Within ωB97M-V//r²SCAN+rVV10 with a CCSD(T) cluster correction, the etch step (*Ge)(*GeH)(*Si)SiH + HCl(g) → (*Ge)(*GeH)(*Si)SiCl + H2(g) (HCl replacing H) on H-terminated Si0.5Ge0.5(100)-(2×1) surface with one H per dimer atom (initial first coordination shell of one Si: H, Si, Ge and Ge at 1.49, 2.36, 2.40 and 2.45 Å respectively, in-plane cell area 1.22 nm²) (remark: not checked against measurements; one random arrangement of the alloy) is found to have an E_ads of the reactant prior to reaction (more negative = stronger binding) of -0.18 eV, a reaction energy at infinite separation of both reactants and products of -0.78 eV, a ΔE_rxn (separated reactants → adsorbed products, before desorption) of -0.83 eV and an E_des of the gaseous product of 0.05 eV.

Within rev-vdW-DF2//r²SCAN+rVV10, the reaction NH3(g) → NH2* + H* (dissociative adsorption; NH2 goes to the Ga atom and H to the N atom) at two bonded surface atoms (bare Ga and bare N) on Al0.25Ga0.75N(10-10) clean surface (periodic surface cell, 1.29 nm²) (remark: not checked against measurements; one random arrangement of the alloy; the adsorbed state is at another site) is found to have an adsorption energy before reaction, E(adsorbed) − E(separated) of -1.87 eV.

The etch step (*O)3Si(CF3) + HF(g) → (*O)2SiF(CF3) + *OH (HF breaking the Si-O back bond) on (101)-oriented α-cristobalite SiO2 with 4.9 single surface silanol groups per square nanometer (supercell cross-section 1.63 nm²) was studied in RPBE//r²SCAN+rVV10 (remark: not checked against measurements), where its E_ads = E(surface + reactant) − E(surface) − E(reactant) equals -0.23 eV, its reaction energy from separated reactants to product equals -0.09 eV and its product energy relative to the separated reactants at the best site found equals -0.11 eV.

The etch step (*Ge)(*Si)SiCl2 + HCl(g) → (*Si)SiCl3 + *GeH (HCl breaking the Si-Ge back bond; once the site has reacted with 1 Cl2; Ge in place of one of the site's Si neighbours) on Cl-terminated Si(100)-(2×1), one Cl per dimer atom (1.18 nm^2 surface supercell) was studied in HSE06-D3(BJ)//r²SCAN+rVV10 with a CCSD(T) cluster correction (remark: not checked against measurements; includes the strain of a crowded layer), where its E_ads of the reactant prior to reaction (more negative = stronger binding) equals -0.14 eV and its reaction energy from the separated reactants to the product equals -0.93 eV.

The reaction SiCl4(g) → SiCl3* + Cl* (dissociative adsorption; SiCl3 goes to the C atom and Cl to the Si atom) at two bonded surface atoms (bare Si and bare C) on 4H-SiC(11-20) with all other sites capped by H (periodic surface cell, 1.07 nm²) was studied in r²SCAN+rVV10 (remark: not checked against measurements), where its adsorption energy before reaction, E(adsorbed) − E(separated) equals -0.47 eV and its reaction energy relative to the separated reactants equals -1.53 eV.

Within rev-vdW-DF2//r²SCAN+rVV10, the ligand transfer F* + Hhfac → hfac* + HF, which hands hfac to a top Hf atom (originally bonded to 6 F) on HfOF2 (amorphous) (1.39 nm^2 surface supercell) (remark: not checked against measurements; one site of one small amorphous model) is found to have an E_ads of the reactant prior to reaction (more negative = stronger binding) of -1.42 eV, a reaction energy at infinite separation of both reactants and products of 0.10 eV, a ΔE_rxn (separated reactants → adsorbed products, before desorption) of -0.32 eV, an E_des of the gaseous product of 0.43 eV and a ΔE_rxn (separated reactants → separated products, lowest-energy surface configuration found) of -0.14 eV.

The reaction GeH4(g) + H* → GeH3* + H2(g) (exchange with a surface group; the molecule's H atom bonds to the surface group's H atom, and the rest of the molecule stays on the surface) at a surface Al atom on hydrogen-terminated AlN(0001) surface (H on 3 of every 4 surface atoms, 1.00 nm² slab cell) was studied in RPBE//r²SCAN+rVV10 (remark: not checked against measurements), where its adsorption energy before reaction, E(adsorbed) − E(separated) equals -0.37 eV, its E_rxn (separated products vs. separated reactants) equals -0.36 eV, its ΔE_rxn from the separated reactants to the adsorbed products, prior to desorption equals -0.49 eV and its product desorption energy equals 0.13 eV.

The etch step CH3Cl(g) → CH3 (on 1 O) + Cl (on 1 Zr) (CH3Cl breaking its C-Cl bond) on unmodified (-111) face of monoclinic-phase ZrO2 (1.33 nm^2 surface supercell) was studied in r²SCAN+rVV10 (remark: not checked against measurements), where its E_ads of the reactant prior to reaction (more negative = stronger binding) equals -0.78 eV and its reaction energy from the separated reactants to the product equals -1.49 eV.